We ran PBEsol ΔSCF on r2SCAN+rVV10 geometries on an O atom (in Cl2HO3Si; bonded to H and O; accepting an H bond from O, donating an H bond to O) of the adsorbed product of the step O-SiHCl2* + O3 → O-SiCl2(OOOH)* (earlier: SiHCl3 binds at O-H and loses Cl as HCl) on (101) face of alpha-cristobalite SiO2 carrying 4.9 hydroxyls per square nanometre as single silanols (θ = 0.61 nm⁻²) (remark: not checked against measurements; the product may have lower forms; less sure, as electrons probably drifted into a level that the hole pulls down) and found that its core-level O 1s binding-energy shift (relative to O bonded to O in gaseous O3) is -2.09 eV.
We ran LAK ΔSCF on r2SCAN geometries on an O atom (neighbours Ga at 1.88 Å (which has 4 O), In at 2.22 Å (5 O), In at 2.26 Å (5 O); 3.93 Å from the defect) at an O vacancy holding one H (charge +1; as H on metal; the missing O was bonded to 4 In; nearest metals In at 2.0 Å, In at 2.3 Å, In at 2.4 Å, In at 2.5 Å and In at 3.3 Å) in In-Ga-O in the amorphous phase (In:Ga at. ratio 2:1) (remark: not checked against measurements; a learned potential made the glass; includes a lasting rearrangement of the glass; without the cell's charged background, about 0.2 eV higher per unit of positive charge) and found that its core-level O 1s binding-energy shift (relative to its element's mean in the defect-free film) is -0.28 eV.
When the Sn_{Hf}–Mg_{Hf} complex in monoclinic HfO2 (charge -2, atom: O with 2 Hf at 2.09 to 2.21 Å, 1 Sn at 2.12 Å and 1 Mg at 2.28 Å, 2.1 Å from the defect) is calculated with HSE06 ΔSCF on r2SCAN geometries (remark: such values missed their lab check), the core-level O 1s binding-energy shift (relative to the same site in the perfect crystal) is -0.79 eV and the core-level O 1s binding-energy shift (relative to the mean over O's sites in the perfect crystal) is -0.53 eV.
We ran r2SCAN ΔSCF on HSE06 geometries on an O atom (bonded to 1 H at 0.99 Å and 2 Si at 1.79 to 1.80 Å; bonded to the added H; at the Si/SiO2 interface at the channel's upper face) at interstitial H (charge +1; 1.0 Å into the amorphous SiO2 from the Si/SiO2 interface at the channel's upper face) in a stack of Si(001)/SiO2/ZrO2 stack (remark: atoms' shifts narrowly missed their lab check; one small model of the interface) and found that its core-level O 1s binding-energy shift (relative to the same atom without the defect) is 2.78 eV.
We ran LAK ΔSCF on r2SCAN geometries on an O atom (neighbours Ga at 1.80 Å (which has 4 O), Ga at 1.81 Å (4 O), Ga at 2.03 Å (6 O)) in amorphous In-Ga-Zn oxide (In:Ga:Zn = 1:4:1) (defect-free, quenched sample 6) (remark: not checked against measurements; a learned potential made the glass) and found that its core-level O 1s binding-energy shift (relative to its element's mean in the defect-free film) is -0.18 eV.
We ran HSE06 ΔSCF on r2SCAN geometries on an O atom (neighbours Ga at 1.85 Å (which has 5 O), Ga at 1.87 Å (5 O), In at 2.21 Å (5 O)) in amorphous In-Ga-Zn oxide (In:Ga:Zn = 2:3:1) (defect-free, quenched sample 8) (remark: not checked against measurements; a learned potential made the glass) and found that its core-level O 1s binding-energy shift (relative to its element's mean in the defect-free film) is -0.11 eV.
When an O atom (of a hydroxyl; neighbours In at 2.19 Å (which has 6 O), In at 2.39 Å (6 O), In at 2.42 Å (6 O); H at 0.972 Å; 0.97 Å from the defect) at interstitial H (charge -1; as a hydroxyl; nearest metals In at 2.5 Å, In at 2.6 Å, In at 2.7 Å, In at 2.7 Å and In at 3.0 Å) in In-Ga-Zn oxide (amorphous, 10:1:1 metal atomic ratio) is calculated with HSE06 ΔSCF on r2SCAN geometries (remark: a learned potential made the glass; it may ionize in a larger cell; metals trap two of the electrons, and in HSE06 such forms are almost never as stable as charge +1; includes a lasting rearrangement of the glass; without the cell's charged background, about 0.2 eV higher per unit of positive charge), the core-level O 1s binding-energy shift (relative to its element's mean in the defect-free film) is 1.04 eV.
We ran PBEsol ΔSCF on HSE06 geometries on an O atom (bonded to 2 Si at 1.61 to 1.62 Å with an angle of 153°; 2.5 Å from the defect's centre; 4.9 Å into the amorphous SiO2 from the other interface) at an O vacancy (charge 0; 5.5 Å into the amorphous SiO2 from the interface) in a stack of SiO2 on Si0.75Ge0.25(110) strained to Si (remark: atoms' shifts narrowly missed their lab check; one small model of the interface) and found that its core-level O 1s binding-energy shift (relative to the mean line inside the amorphous SiO2 without the defect) is -0.10 eV, its initial-state part of the O 1s shift (relative to the mean line inside the amorphous SiO2 without the defect) is 0.08 eV and its final-state (screening) part of the O 1s shift (relative to the mean line inside the amorphous SiO2 without the defect) is -0.18 eV.
When an O atom (in C4H11O3Ti; bonded to C and Ti) of the adsorbed product of the step O-Ti(OEt)3* + H2O → O-Ti(OH)(OEt)2* + EtOH (earlier: Ti(OEt)4 monomer binds at O-H and loses OEt as EtOH) on OH-terminated anatase TiO2(001) (4.7 terminal OH nm⁻²) (θ = 0.78 nm⁻²) is calculated with HSE06 ΔSCF on r2SCAN+rVV10 geometries (remark: not checked against measurements; the real surface's full reconstruction is left out; the product may have lower forms), the core-level O 1s binding-energy shift (relative to O bonded to C and Ti in gaseous Ti(OEt)4) is -0.10 eV.
We ran r2SCAN ΔSCF on HSE06 geometries on an O atom (bonded to 3 Hf at 2.05 to 2.08 Å; 1.4 Å from the defect's centre; 2.6 Å into the amorphous HfO2 from the SiO2/HfO2 interface nearest the channel's upper face) at an O vacancy (charge 0; 1.6 Å into the amorphous HfO2 from the SiO2/HfO2 interface nearest the channel's upper face) in a stack of Si(001)/SiO2/HfO2 stack (remark: atoms' shifts narrowly missed their lab check; one small model of the interface; atoms move off their sites; the defect has rebonded away from its first site; without the defect, a final state kept from drawing electrons into an empty level) and found that its core-level O 1s binding-energy shift (relative to the same atom without the defect) is 0.00 eV.
When an O atom (neighbours Ga at 1.80 Å (which has 4 O), In at 2.07 Å (4 O), Ga at 2.21 Å (4 O); 2.54 Å from the defect) at an O vacancy holding two H (charge 0; as two H on metals; the missing O was bonded to 2 In and 1 Ga; nearest metals Ga at 1.9 Å, Ga at 2.7 Å, In at 2.9 Å, Ga at 3.2 Å and In at 3.3 Å) in amorphous In-Ga oxide (In:Ga = 1:2) is calculated with HSE06 ΔSCF on r2SCAN geometries (remark: not checked against measurements; a learned potential made the glass), the core-level O 1s binding-energy shift (relative to its element's mean in the defect-free film) is -0.99 eV.
When an added O atom (bonded to 2 O at 1.43 to 1.44 Å with an angle of 104°; 5.4 Å into the amorphous HfO2 from the interface) at interstitial O (charge +2; 5.4 Å into the amorphous HfO2 from the interface) in a stack of a-HfO2/a-SiO2 stack is calculated with r2SCAN ΔSCF on HSE06 geometries (remark: atoms' shifts narrowly missed their lab check; one small model of the interface; includes a wider rearrangement of the stack; a final state kept from drawing electrons into an empty level), the core-level O 1s binding-energy shift (relative to the mean line inside the amorphous HfO2 without the defect) is 4.68 eV.